GaSe (gallium selenide) [P63/mmc, no. 194] | M06-SX (remark: doubtful: it includes the strain energy of another functional's geometry) | energy per atom referenced to the I4/mmm structure 179.5 meV/atom
V2Al [I4/mcm] | DFT-LDA (remark: doubtful: it includes the strain energy of another functional's geometry) | energy per atom referenced to the I4/mmm structure 275.4 meV/atom
Zn3Li4 [P6/mmm, no. 191] | HSE06 hybrid DFT (remark: doubtful: it includes the strain energy of another functional's geometry) | energy per atom referenced to the I4/mmm structure -35.50 meV/atom
Pt2CuZn [Fm-3m] | DFT-LDA (remark: doubtful: it includes the strain energy of another functional's geometry) | energy per atom referenced to the I4/mmm structure 3.56 meV/atom
monoclinic calcium carbide-II | PET-MAD-S 1.6 (machine-learned potential) | energy per atom referenced to the I4/mmm structure -13.32 meV/atom
Ag2Zn5Al [I4/mmm], started as I4mm | SevenNet-0 (machine-learned potential) | energy per atom referenced to the I4/mmm structure 0.00 meV/atom
Mo4Ta3 [I4mm, no. 107] | DFT-LDA (remark: doubtful: it includes the strain energy of another functional's geometry) | energy per atom referenced to the I4/mmm structure 48.45 meV/atom
AgTbLa2 [Imm2, no. 44] | MACE-MPA-0 (machine-learned potential) (remark: not the ground state) | energy per atom referenced to the I4/mmm structure 17.74 meV/atom